Relaxed structures from a DFT study of interstitial H in amorphous In-Mg oxide (In:Mg = 5:1)

They can include metastable forms and reference structures, such as a clean host or a free molecule. Learned potentials proposed many of the starting structures, and made any amorphous part.

A periodic cell (HIn50Mg10O85, charge +1), relaxed in r2SCAN:
146
Lattice="12.3218 0 0 0 12.3218 0 0 0 12.3218" pbc="T T T"
In 3.666 7.26 0.025
Mg 6.892 3.628 0.144
O 1.705 7.793 0.069
In 12.088 10.046 0.091
O 3.599 5.108 0.153
O 3.882 10.016 0.458
O 5.581 7.859 0.851
O 10.024 4.156 1.059
O 9.132 7.536 1.059
O 5.326 0.367 1.173
In 12.228 4.047 1.202
O 0.385 11.748 1.217
O 7.267 10.248 1.325
O 7.337 2.226 1.447
In 7.52 0.021 1.47
O 12.088 6.203 1.508
In 7.236 6.58 1.468
In 9.255 9.624 1.732
In 11.111 0.696 1.922
O 3.802 2.806 2.027
O 5.891 4.929 2.035
O 11.452 9.153 1.972
In 3.859 11.416 1.999
In 1.286 7.679 2.111
O 9.45 11.748 2.148
Mg 10.188 6.047 2.198
O 3.373 7.052 2.239
In 3.805 4.993 2.317
O 0.052 2.293 2.503
In 8.726 3.217 2.607
O 1.786 4.451 2.743
In 5.546 1.948 2.828
In 4.881 8.415 2.889
O 1.882 9.513 2.918
O 2.499 0.263 3.004
O 8.457 5.207 3.042
Mg 1.024 11.269 3.107
In 2.099 2.321 3.255
O 6.792 0.357 3.448
O 9.784 1.641 3.435
O 6.694 7.412 3.379
O 4.918 10.42 3.463
O 11.179 4.552 3.864
O 9.226 9.72 3.921
O 9.873 7.1 4.024
In 11.229 8.614 3.982
O 6.798 3.097 4.102
In 6.467 5.209 4.051
O 0.747 7.244 4.132
O 11.687 12.09 4.06
In 0.767 5.131 4.441
In 9.545 11.818 4.359
In 11.27 2.504 4.62
O 4.006 1.834 4.665
O 4.397 4.934 4.672
In 8.094 8.107 4.838
O 4.04 8.178 4.763
In 6.321 11.29 4.836
O 1.034 2.93 5.045
In 1.888 8.91 5.029
In 9.592 5.322 5.107
O 1.852 10.989 5.096
In 3.133 0.174 5.527
O 9.309 3.311 5.554
O 12.117 9.326 5.647
O 7.53 6.033 5.678
O 6.649 9.416 5.741
O 7.989 0.143 5.754
In 3.492 6.505 5.803
In 7.56 2.244 5.856
Mg 4.386 3.277 5.933
In 12.317 11.459 6.032
O 1.711 5.543 6.274
Mg 4.59 9.382 6.287
O 10.275 11.172 6.43
O 4.798 11.488 6.358
O 11.292 1.913 6.72
O 9.12 8.283 6.757
O 1.441 0.457 6.925
O 6.096 3.342 6.947
O 10.799 5.325 6.862
O 2.834 8.435 6.907
In 0.956 2.499 7.145
Mg 10.835 9.239 7.241
O 3.101 2.86 7.428
In 6.547 5.398 7.489
Mg 0.236 5.971 7.631
O 4.412 5.985 7.61
In 10.066 3.367 7.714
In 9.05 12.265 7.675
In 7.371 9.108 7.767
O 8.374 1.901 7.916
In 9.546 6.608 8.143
O 8.491 4.685 8.198
O 11.537 7.564 8.182
O 5.239 9.296 8.18
O 0.035 10.291 8.219
O 0.638 4.137 8.413
In 2.683 4.803 8.379
O 7.32 7.166 8.432
O 7.44 11.07 8.522
In 5.288 11.452 8.55
In 3.754 7.843 8.821
In 1.076 11.885 8.9
O 1.857 6.652 9.017
O 3.225 11.94 8.991
In 6.965 2.93 9.118
O 5.512 1.267 9.288
In 3.338 1.747 9.318
In 0.716 8.51 9.323
O 9.696 9.415 9.292
H 10.511 9.941 9.391
O 6.108 4.782 9.518
O 1.063 1.529 9.636
O 9.871 12.191 9.593
O 10.605 3.079 9.781
O 2.603 9.193 9.92
O 3.169 3.702 10.1
Mg 0.241 3.418 10.239
O 9.324 6.413 10.281
In 6.951 6.671 10.408
O 4.756 6.941 10.54
In 8.483 10.845 10.505
O 5.332 11.09 10.719
In 9.568 1.483 10.826
Mg 4.669 4.801 10.8
O 7.521 8.821 10.908
O 8.145 3.026 10.96
In 3.155 10.89 10.986
O 0.981 11.2 10.979
O 11.808 8.33 11.126
In 9.738 4.552 11.226
In 9.673 8.171 11.294
In 5.593 0.825 11.439
O 11.869 4.899 11.4
O 3.189 0.856 11.519
O 7.74 0.198 11.599
O 5.292 2.925 11.651
In 0.834 0.825 11.851
Mg 0.212 6.634 11.902
O 7.412 5.48 12.043
O 9.93 10.161 12.046
O 11.071 1.281 12.219
O 1.174 2.865 12.216
In 5.987 9.651 12.161
In 3.252 2.963 12.276

A periodic cell (HIn50Mg10O85, charge +1), relaxed in HSE06:
146
Lattice="12.3218 0 0 0 12.3218 0 0 0 12.3218" pbc="T T T"
In 3.688 7.194 0.038
Mg 6.953 3.596 0.067
O 1.738 7.719 0.089
In 12.033 10.052 0.101
O 3.642 5.069 0.181
O 3.897 10.081 0.467
O 5.562 7.874 0.864
O 10.033 4.184 1.03
O 5.383 0.417 1.126
O 9.089 7.529 1.055
In 12.243 4.037 1.204
O 0.295 11.741 1.208
O 7.262 10.274 1.31
O 7.388 2.26 1.441
In 7.532 0.037 1.458
O 12.095 6.181 1.52
In 7.208 6.57 1.473
In 9.224 9.628 1.737
In 11.088 0.722 1.921
O 11.364 9.122 1.933
In 3.949 11.494 1.983
O 3.832 2.808 2.052
O 5.878 4.962 2.104
In 1.315 7.624 2.126
Mg 10.183 6.076 2.191
O 9.434 11.765 2.161
O 3.389 7.043 2.256
In 3.809 4.983 2.351
O 0.044 2.305 2.505
In 8.771 3.257 2.583
O 2.457 0.29 2.763
In 5.608 2.008 2.763
O 1.808 4.431 2.767
In 4.899 8.406 2.904
O 1.709 9.477 2.961
O 8.469 5.215 3.05
Mg 1.039 11.305 3.073
In 2.114 2.29 3.27
O 6.722 0.36 3.42
O 9.785 1.673 3.426
O 6.717 7.432 3.383
O 4.911 10.412 3.444
O 11.186 4.558 3.89
In 11.274 8.616 3.942
O 9.238 9.726 3.918
O 9.896 7.118 4.041
O 6.771 3.104 4.116
In 6.478 5.216 4.083
O 0.756 7.22 4.149
O 11.68 12.106 4.061
In 0.779 5.117 4.445
In 9.559 11.805 4.359
In 11.265 2.521 4.617
O 3.88 1.801 4.71
O 4.405 4.945 4.705
In 8.119 8.122 4.834
O 4.024 8.176 4.758
In 6.298 11.299 4.821
O 1.023 2.92 5.037
In 1.884 8.946 5.028
In 9.609 5.341 5.114
O 1.883 11.059 5.062
O 9.295 3.337 5.548
O 12.121 9.35 5.625
O 7.988 0.149 5.714
In 3.123 0.195 5.721
O 7.537 6.045 5.686
O 6.658 9.432 5.726
In 7.569 2.255 5.839
In 3.477 6.512 5.813
Mg 4.374 3.267 5.927
In 12.32 11.466 6.003
O 1.717 5.524 6.276
Mg 4.598 9.367 6.279
O 10.287 11.198 6.434
O 4.813 11.481 6.381
O 11.297 1.973 6.708
O 9.117 8.292 6.768
O 6.1 3.342 6.933
O 10.793 5.335 6.881
O 2.833 8.448 6.888
O 1.378 0.452 6.977
In 0.957 2.526 7.125
Mg 10.854 9.234 7.224
O 3.095 2.835 7.446
In 6.549 5.397 7.49
Mg 0.247 5.968 7.637
O 4.405 5.994 7.611
In 10.055 3.379 7.701
In 9.018 12.253 7.658
In 7.36 9.093 7.75
O 8.373 1.895 7.89
O 8.493 4.692 8.19
In 9.547 6.613 8.159
O 11.534 7.56 8.19
O 5.235 9.277 8.169
O 0.025 10.277 8.255
O 0.671 4.132 8.423
In 2.703 4.8 8.4
O 7.328 7.162 8.442
O 7.435 11.045 8.51
In 5.284 11.427 8.56
In 3.734 7.849 8.821
In 1.054 11.872 8.938
O 1.858 6.66 8.994
O 3.215 11.939 8.974
In 6.963 2.922 9.085
O 5.516 1.256 9.269
In 3.326 1.736 9.345
In 0.701 8.501 9.344
O 9.675 9.384 9.328
H 10.503 9.884 9.396
O 6.112 4.763 9.499
O 9.835 12.188 9.571
O 1.061 1.504 9.69
O 10.63 3.076 9.76
O 2.587 9.201 9.912
O 3.192 3.696 10.107
Mg 0.271 3.395 10.236
O 9.332 6.393 10.308
In 6.928 6.676 10.403
O 4.739 6.929 10.533
In 8.478 10.835 10.5
O 5.328 11.075 10.705
In 9.589 1.475 10.8
Mg 4.708 4.769 10.819
O 8.188 3.031 10.912
O 7.501 8.813 10.923
In 3.153 10.886 10.989
O 0.99 11.203 11.016
In 9.806 4.532 11.192
O 11.805 8.325 11.155
In 9.653 8.159 11.313
In 5.61 0.811 11.396
O 11.917 4.877 11.405
O 3.229 0.859 11.494
O 7.749 0.197 11.584
O 5.32 2.903 11.65
In 0.83 0.821 11.886
Mg 0.211 6.627 11.923
O 7.286 5.491 12.041
O 9.896 10.15 12.042
O 11.063 1.309 12.217
In 5.976 9.652 12.169
O 1.214 2.839 12.255
In 3.288 2.938 12.297

A periodic cell (In50Mg10O85), relaxed in r2SCAN:
145
Lattice="12.3218 0 0 0 12.3218 0 0 0 12.3218" pbc="T T T"
In 3.635 7.258 0.039
Mg 6.897 3.614 0.147
O 1.672 7.805 0.098
In 12.073 10.001 0.09
O 3.571 5.097 0.172
O 3.883 10.001 0.464
O 5.548 7.848 0.871
O 9.13 7.51 1.02
O 5.355 0.348 1.149
O 10.024 4.144 1.065
In 12.231 4.035 1.234
O 0.321 11.705 1.217
O 7.358 2.205 1.44
In 7.229 6.59 1.448
O 7.266 10.216 1.352
O 12.088 6.184 1.535
In 7.539 12.305 1.461
In 9.261 9.568 1.713
In 11.093 0.684 1.926
O 5.878 4.936 2.032
O 11.466 9.104 2
In 3.882 11.408 2.001
O 3.818 2.804 2.057
In 1.254 7.692 2.144
O 9.457 11.708 2.143
Mg 10.171 6.063 2.18
In 3.791 4.989 2.332
O 3.344 7.046 2.26
O 0.036 2.273 2.531
In 8.733 3.21 2.611
O 2.447 0.282 2.798
In 5.564 1.927 2.794
O 1.779 4.417 2.761
In 4.874 8.403 2.894
O 1.893 9.516 2.949
O 8.449 5.194 3.035
Mg 1.03 11.28 3.102
In 2.105 2.286 3.281
O 6.775 0.331 3.437
O 9.769 1.62 3.434
O 6.698 7.411 3.378
O 4.928 10.407 3.471
O 11.18 4.536 3.877
O 9.226 9.7 3.915
In 6.46 5.203 4.038
O 9.871 7.086 3.995
In 11.215 8.606 4.046
O 6.768 3.083 4.093
O 11.684 12.079 4.082
O 0.77 7.239 4.171
In 9.551 11.786 4.36
In 0.764 5.122 4.452
In 11.261 2.486 4.623
O 3.927 1.785 4.691
O 4.378 4.926 4.671
O 4.081 8.169 4.788
In 6.329 11.273 4.85
In 8.082 8.1 4.855
O 1.022 2.919 5.063
In 9.592 5.329 5.106
In 1.914 8.951 5.051
O 1.873 11.055 5.074
O 9.297 3.313 5.532
In 3.132 0.184 5.723
O 7.999 0.155 5.73
O 7.516 6.004 5.666
O 12.143 9.313 5.687
In 7.551 2.249 5.846
In 3.47 6.505 5.804
O 6.704 9.437 5.808
Mg 4.357 3.264 5.92
In 12.318 11.418 6.057
O 1.706 5.524 6.292
Mg 4.676 9.338 6.332
O 10.265 11.152 6.443
O 4.818 11.467 6.394
O 11.27 1.921 6.731
O 9.167 8.209 6.694
O 6.069 3.327 6.928
O 10.796 5.315 6.871
O 2.868 8.454 6.917
O 1.391 0.46 6.978
In 0.933 2.512 7.159
O 3.087 2.834 7.439
Mg 10.758 9.285 7.438
In 6.523 5.384 7.476
O 4.395 5.972 7.605
In 10.052 3.373 7.718
Mg 0.228 5.976 7.654
In 9.055 12.29 7.657
O 8.363 1.912 7.9
In 7.514 9.119 7.889
In 9.523 6.606 8.139
O 8.463 4.664 8.182
O 11.529 7.555 8.229
O 5.294 9.274 8.233
O 0.106 10.288 8.179
O 0.637 4.138 8.439
In 2.686 4.798 8.396
O 7.287 7.128 8.408
O 7.42 11.168 8.515
In 5.296 11.431 8.575
In 3.771 7.843 8.836
O 1.863 6.657 9.008
In 1.028 11.9 8.951
O 3.21 11.939 8.98
In 6.962 2.932 9.111
O 9.386 9.277 9.154
O 5.503 1.279 9.3
In 3.328 1.737 9.348
In 0.72 8.519 9.327
O 6.075 4.761 9.513
O 9.944 12.233 9.549
O 1.048 1.533 9.684
O 10.6 3.086 9.787
O 2.611 9.174 9.952
O 3.159 3.694 10.118
Mg 0.239 3.405 10.264
O 9.314 6.359 10.271
In 6.928 6.658 10.399
In 8.597 10.833 10.413
O 4.721 6.905 10.556
O 5.318 11.095 10.735
In 9.573 1.475 10.827
Mg 4.661 4.789 10.826
O 8.137 3.006 10.96
O 7.449 8.737 10.959
In 3.157 10.889 10.994
O 0.985 11.186 11.006
In 9.648 8.201 11.128
O 11.794 8.31 11.11
In 9.742 4.539 11.242
In 5.635 0.818 11.426
O 11.879 4.883 11.428
O 3.183 0.846 11.527
O 7.78 0.148 11.577
O 5.287 2.912 11.679
In 0.84 0.805 11.904
Mg 0.18 6.633 11.93
O 7.378 5.459 12.038
O 9.929 10.133 12.024
O 11.071 1.296 12.23
In 5.991 9.643 12.169
O 1.18 2.846 12.26
In 3.255 2.941 12.307

A periodic cell (HIn50Mg10O85, charge -1), relaxed in r2SCAN:
146
Lattice="12.3218 0 0 0 12.3218 0 0 0 12.3218" pbc="T T T"
O 1.209 2.813 0.007
In 3.255 2.942 0.02
In 3.554 7.396 0.026
In 12.212 9.854 0.084
Mg 6.851 3.659 0.223
O 3.434 5.149 0.167
O 1.568 7.988 0.172
O 3.844 10.023 0.268
O 5.428 7.954 0.888
O 5.406 0.354 1.072
O 10.159 4.124 1.098
O 9.288 7.478 1.136
In 7.239 6.808 1.197
O 7.329 10.193 1.227
O 0.323 11.607 1.206
In 0.017 4.022 1.304
In 7.569 12.271 1.398
O 7.389 2.243 1.486
O 12.154 6.165 1.598
In 9.332 9.56 1.691
In 11.147 0.616 1.939
O 5.887 5 1.881
In 3.9 11.364 1.858
O 11.545 9.067 2.048
O 3.838 2.812 2.105
O 9.473 11.687 2.123
Mg 10.213 6.029 2.247
In 1.241 7.724 2.23
In 3.776 5.01 2.307
O 3.299 7.06 2.26
O 2.435 0.313 2.459
In 8.919 3.176 2.493
O 0.058 2.215 2.583
In 5.599 1.897 2.711
O 1.786 4.349 2.804
In 4.883 8.388 2.9
O 1.951 9.551 3.016
O 8.479 5.046 3.131
Mg 1.117 11.323 3.107
O 6.759 7.4 3.261
O 4.982 10.413 3.332
O 6.817 0.326 3.371
O 9.789 1.572 3.432
In 2.14 2.187 3.382
O 11.168 4.526 3.888
In 6.465 5.208 3.895
O 9.259 9.677 3.897
O 9.884 7.056 4.042
In 11.225 8.586 4.085
O 11.701 12.027 4.057
O 0.81 7.239 4.25
O 6.267 3.064 4.318
In 9.544 11.766 4.33
In 0.761 5.105 4.463
In 11.224 2.478 4.644
O 4.339 5.004 4.588
In 8.071 8.085 4.813
O 4.132 8.206 4.808
In 6.294 11.282 4.779
O 3.658 1.625 4.857
O 0.932 2.925 5.106
In 9.534 5.289 5.109
In 1.968 9.056 5.09
O 1.944 11.193 5.157
O 9.222 3.28 5.509
O 7.447 6.004 5.61
O 8.004 0.196 5.668
Mg 4.465 3.204 5.727
O 12.183 9.325 5.701
In 7.476 2.261 5.846
In 3.441 6.531 5.77
O 6.727 9.441 5.756
In 0.005 11.412 6.044
In 3.087 0.183 6.32
O 1.708 5.503 6.307
Mg 4.735 9.35 6.362
O 10.262 11.136 6.408
O 4.912 11.438 6.364
O 9.153 8.217 6.674
O 11.154 1.91 6.769
O 10.751 5.279 6.878
O 2.898 8.486 6.925
O 6.028 3.328 7.005
O 1.091 0.431 7.226
In 0.858 2.508 7.167
O 3.035 2.778 7.409
In 6.473 5.405 7.427
Mg 10.747 9.263 7.401
In 9.109 0.049 7.555
O 4.378 5.99 7.573
Mg 0.213 5.95 7.652
In 9.994 3.394 7.751
O 8.354 1.92 7.916
In 7.525 9.139 7.876
In 9.515 6.623 8.114
O 11.529 7.544 8.149
O 8.382 4.671 8.177
O 12.283 10.277 8.245
In 2.673 4.765 8.329
O 5.348 9.292 8.261
O 0.602 4.123 8.447
O 7.282 7.126 8.405
O 7.542 11.238 8.386
In 5.434 11.514 8.53
O 3.356 12.074 8.571
In 3.79 7.827 8.836
O 1.86 6.637 8.972
In 6.947 2.965 9.114
In 0.085 12.088 9.143
O 9.328 9.209 9.205
O 5.536 1.358 9.311
In 3.241 1.712 9.334
In 0.697 8.516 9.275
O 5.989 4.765 9.538
O 10.187 12.306 9.479
O 0.921 1.534 9.819
O 10.585 3.119 9.815
O 2.588 9.141 9.924
O 3.087 3.679 10.098
O 9.403 6.307 10.203
Mg 0.243 3.417 10.305
In 7.029 6.405 10.36
In 8.771 10.917 10.401
O 4.66 6.91 10.584
H 7.202 10.102 10.602
O 5.201 11.205 10.646
Mg 4.515 4.852 10.815
In 3.087 10.95 10.766
In 9.587 1.538 10.872
O 0.919 11.194 10.946
O 8.105 3.017 10.956
O 11.774 8.225 11.051
In 9.619 8.141 11.162
In 9.748 4.561 11.313
O 3.164 0.841 11.424
In 5.658 0.866 11.374
O 11.914 4.876 11.48
O 7.466 8.033 11.529
O 7.903 0.269 11.551
O 5.252 2.961 11.726
In 0.911 0.763 12.01
Mg 0.187 6.631 11.981
In 6.045 9.622 12.004
O 10.028 10.094 12.003
O 7.693 5.331 12.107
O 11.095 1.255 12.247

A periodic cell (HIn50Mg10O85, charge -1), relaxed in HSE06:
146
Lattice="12.3218 0 0 0 12.3218 0 0 0 12.3218" pbc="T T T"
O 1.232 2.812 0.027
In 3.277 2.901 0.036
In 3.599 7.238 0.046
O 1.653 7.848 0.136
In 12.095 9.947 0.089
Mg 6.9 3.606 0.157
O 3.519 5.07 0.194
O 3.882 10.089 0.323
O 5.42 7.937 0.887
O 5.431 0.388 1.045
O 10.168 4.138 1.086
O 9.255 7.489 1.146
In 7.226 6.783 1.211
O 7.315 10.218 1.227
O 0.326 11.65 1.202
In 0.029 4.03 1.295
In 7.578 12.286 1.394
O 7.436 2.254 1.485
O 12.148 6.165 1.595
In 9.29 9.567 1.707
O 5.891 5.004 1.937
In 3.967 11.422 1.896
In 11.156 0.636 1.959
O 11.502 9.088 2.006
O 3.85 2.782 2.123
O 9.471 11.709 2.132
Mg 10.21 6.047 2.25
In 1.276 7.704 2.188
O 3.321 7.016 2.279
In 3.798 4.971 2.35
O 2.464 0.293 2.524
In 8.949 3.2 2.491
O 0.064 2.234 2.581
In 5.653 1.944 2.68
O 1.803 4.346 2.806
In 4.886 8.364 2.903
O 1.886 9.516 3.029
O 8.496 5.051 3.142
Mg 1.125 11.307 3.098
O 6.765 0.313 3.348
O 6.771 7.407 3.265
O 4.989 10.383 3.334
O 9.814 1.601 3.439
In 2.142 2.181 3.399
O 11.179 4.553 3.909
In 6.485 5.205 3.925
O 9.264 9.686 3.894
In 11.248 8.59 4.036
O 11.705 12.002 4.046
O 9.888 7.076 4.054
O 0.787 7.241 4.202
O 6.294 3.06 4.313
In 9.564 11.766 4.331
In 0.778 5.121 4.448
O 4.358 4.99 4.62
In 11.228 2.525 4.651
In 8.086 8.093 4.817
O 4.119 8.177 4.795
In 6.295 11.272 4.771
O 3.61 1.637 4.919
O 0.94 2.95 5.088
In 9.546 5.312 5.117
In 1.947 9.017 5.088
O 1.937 11.147 5.176
O 9.219 3.311 5.508
O 8.007 0.202 5.636
O 7.453 6.01 5.623
O 12.155 9.312 5.686
O 6.74 9.435 5.746
In 7.496 2.272 5.835
Mg 4.449 3.201 5.77
In 3.463 6.515 5.792
In 0.006 11.395 6.029
In 3.08 0.147 6.305
O 1.696 5.542 6.289
Mg 4.736 9.329 6.335
O 4.912 11.403 6.333
O 10.266 11.167 6.41
O 11.187 1.998 6.75
O 9.139 8.221 6.701
O 10.732 5.313 6.896
O 2.908 8.462 6.903
O 6.051 3.328 6.997
In 0.889 2.532 7.139
O 1.053 0.442 7.203
O 3.034 2.85 7.432
In 6.483 5.397 7.44
Mg 10.758 9.252 7.379
In 9.062 0.02 7.551
Mg 0.212 5.973 7.648
O 4.383 5.985 7.593
In 10.001 3.409 7.746
O 8.372 1.913 7.892
In 7.509 9.119 7.879
In 9.511 6.628 8.139
O 8.39 4.664 8.186
O 11.522 7.554 8.19
O 5.338 9.27 8.238
O 12.266 10.276 8.253
O 0.612 4.139 8.435
In 2.665 4.792 8.361
O 7.287 7.11 8.423
O 7.506 11.218 8.375
In 5.393 11.483 8.506
O 3.373 12.157 8.465
In 3.768 7.841 8.84
O 1.856 6.665 8.973
In 6.971 2.95 9.093
In 0.079 12.094 9.115
O 9.283 9.208 9.241
O 5.559 1.355 9.304
In 3.266 1.727 9.318
In 0.677 8.536 9.314
O 6.02 4.738 9.544
O 10.157 12.298 9.469
O 0.889 1.53 9.822
O 10.587 3.125 9.81
O 2.574 9.204 9.87
O 3.093 3.668 10.106
O 9.414 6.313 10.228
Mg 0.238 3.43 10.276
In 7.009 6.405 10.37
In 8.727 10.919 10.398
O 4.649 6.864 10.564
H 7.139 10.13 10.615
O 5.143 11.195 10.608
Mg 4.551 4.785 10.811
In 9.604 1.53 10.855
O 8.138 3.011 10.932
In 3.057 10.928 10.865
O 0.885 11.204 10.951
O 11.77 8.274 11.108
In 9.591 8.147 11.178
In 5.666 0.829 11.34
In 9.765 4.56 11.302
O 3.139 0.831 11.398
O 7.9 0.277 11.542
O 11.926 4.875 11.475
O 7.445 8.03 11.53
O 5.268 2.914 11.727
In 0.876 0.793 11.969
Mg 0.171 6.639 11.982
In 6.027 9.618 12.03
O 9.961 10.107 12.009
O 7.662 5.325 12.106
O 11.075 1.252 12.257

A periodic cell (HIn50Mg10O85, charge +1), relaxed in r2SCAN:
146
Lattice="12.3218 0 0 0 12.3218 0 0 0 12.3218" pbc="T T T"
Mg 6.886 3.628 0.14
In 3.626 7.242 0.064
O 1.665 7.836 0.08
In 12.062 9.958 0.095
O 3.559 5.085 0.174
O 3.883 9.981 0.453
O 5.541 7.831 0.882
O 10.08 4.209 1.029
O 9.126 7.498 1.038
O 5.375 0.35 1.14
In 12.29 4.03 1.226
O 0.235 11.67 1.177
O 7.272 10.203 1.337
In 7.531 12.297 1.433
O 7.36 2.251 1.484
In 7.219 6.576 1.455
O 12.12 6.18 1.558
In 9.265 9.558 1.725
In 11.066 0.683 1.896
O 5.878 4.914 2.034
O 11.477 9.076 2.033
In 3.876 11.415 1.983
O 3.827 2.806 2.065
O 9.435 11.706 2.115
Mg 10.2 6.087 2.195
In 1.243 7.724 2.153
In 3.779 4.981 2.344
O 3.321 7.044 2.266
O 2.354 0.326 2.479
O 0.001 2.274 2.522
In 8.877 3.236 2.468
In 5.581 1.923 2.774
O 1.759 4.393 2.751
In 4.869 8.4 2.891
O 1.911 9.55 2.932
Mg 1.024 11.307 3.017
O 8.434 5.131 3.073
In 2.096 2.247 3.276
O 6.826 0.333 3.428
O 9.743 1.63 3.412
O 6.69 7.394 3.378
O 4.931 10.417 3.439
O 11.156 4.553 3.871
O 9.233 9.704 3.923
In 6.435 5.174 4.04
O 9.869 7.089 4.003
O 11.619 12.076 3.982
In 11.22 8.619 4.102
O 0.756 7.289 4.197
In 9.462 11.816 4.312
O 6.327 3.054 4.372
In 0.754 5.136 4.429
In 11.237 2.507 4.597
O 4.319 4.972 4.637
O 3.793 1.69 4.656
In 8.065 8.095 4.84
O 4.073 8.207 4.784
In 6.301 11.283 4.833
O 0.986 2.907 5.05
In 1.935 9.046 5.033
O 1.848 11.181 4.985
In 9.557 5.321 5.108
O 9.252 3.298 5.523
O 7.969 0.159 5.747
O 7.487 5.987 5.667
Mg 4.49 3.2 5.76
In 3.438 6.534 5.777
O 6.708 9.446 5.802
O 12.17 9.403 5.753
In 3.113 0.197 5.888
In 7.519 2.25 5.896
In 12.24 11.551 5.912
O 1.691 5.525 6.273
Mg 4.69 9.332 6.339
O 10.253 11.152 6.42
O 4.822 11.456 6.402
O 11.257 1.885 6.689
O 9.163 8.172 6.673
O 10.777 5.294 6.87
O 2.839 8.508 6.899
O 1.29 0.377 7.036
O 6.053 3.307 7.048
In 0.924 2.49 7.137
Mg 10.738 9.225 7.344
O 3.096 2.744 7.364
In 6.5 5.38 7.486
Mg 0.224 5.942 7.622
O 4.378 6.003 7.58
In 10.045 3.35 7.703
In 9.044 12.27 7.651
O 8.383 1.887 7.945
In 7.516 9.099 7.88
In 9.51 6.58 8.144
O 8.453 4.637 8.19
O 11.553 7.55 8.185
O 5.296 9.257 8.235
In 2.71 4.761 8.316
O 0.657 4.116 8.408
O 7.299 7.115 8.413
O 7.435 11.143 8.521
O 12.059 10.362 8.565
In 5.325 11.417 8.573
In 3.739 7.855 8.82
O 3.242 11.947 8.907
O 1.88 6.622 9.005
In 1.117 11.89 8.986
In 6.965 2.948 9.135
O 9.396 9.251 9.148
H 11.303 10.701 9.102
O 5.529 1.258 9.295
In 3.368 1.75 9.328
In 0.682 8.371 9.428
O 6.064 4.787 9.535
O 9.989 12.14 9.541
O 1.083 1.526 9.693
O 10.635 3.055 9.757
O 2.517 9.263 9.807
O 3.156 3.702 10.074
Mg 0.293 3.384 10.247
O 9.337 6.332 10.266
In 6.898 6.653 10.4
In 8.566 10.791 10.425
O 4.687 6.946 10.557
O 5.318 11.064 10.724
In 9.594 1.442 10.779
Mg 4.62 4.809 10.811
O 8.173 3 10.976
O 7.444 8.728 10.956
In 3.17 10.867 10.992
O 1.009 11.192 11.021
In 9.791 4.51 11.197
In 9.609 8.16 11.163
O 11.755 8.248 11.151
In 5.625 0.802 11.408
O 11.928 4.858 11.416
O 3.239 0.826 11.477
O 7.791 0.147 11.553
O 5.296 2.908 11.654
In 0.855 0.792 11.941
O 7.369 5.472 12.039
Mg 0.192 6.599 11.974
O 9.925 10.1 12.022
O 11.071 1.334 12.212
In 5.982 9.618 12.176
O 1.22 2.819 12.265
In 3.286 2.912 12.316
